| Formula | Symmetry | Method | Density of states within about 0.4 eV of the Fermi energy [states/eV per atom] |
|---|---|---|---|
| In4AlSbAs6 | C222 | PBE+rVV10L | 0.205 |